crystal, space group, system, functional, result
ZnInGaO4, R3m, Au on Zn's site, r²SCAN, "d_min(Au–O), q = +2 2.00 Å; Δr(Au) from the lattice site, q = +2 0.30 Å; d_min(Au–O), q = +1 2.02 Å; Δr(Au) from the lattice site, q = +1 0.42 Å; d_min(Au–O), q = 0 2.07 Å; Δr(Au) from the lattice site, q = 0 0.08 Å"
MgO, Fm-3m, Au on Mg's site, DD-RSH-CAM, "d_min(Au–O), q = +3 1.96 Å; Δr(Au) from the lattice site, q = +3 0.01 Å; d_min(Au–O), q = +2 1.99 Å; Δr(Au) from the lattice site, q = +2 0.01 Å; d_min(Au–O), q = +1 2.16 Å; Δr(Au) from the lattice site, q = +1 0.00 Å"